Computed values

Crystal & Symmetry & System & Theory & Computed minimum direct energy gap [eV] \\
\hline
C3H5N9 & P-1 & at 3 GPa & PBE0 & 5.226 \\